Calculated properties

Compound & Space group & Case & Method & Result \\
\hline
BiCu$_{2}$SbS$_{4}$ & P3m1, #156 & - & r2SCAN+D4 & crystal density 5.85 g/cm3; energy above the lowest-energy combination of other phases 76 meV/atom \\
(NO$_{2}$)$_{8}$(IF$_{6}$)(PF$_{6}$)$_{7}$ & Pm, #6 & no spin & HSE06+D3 & formation energy per atom -1.79 eV atom⁻¹ \\
In$_{3}$SbSe$_{3}$ & Pm, #6 & - & r2SCAN+rVV10 & shear modulus G 12 GPa; elastic modulus (E) 31 GPa \\
Cu$_{2}$SiO$_{3}$ & P6$_{3}$/m, #176 & - & HSE06 & calculated energy gap 2.58 eV \\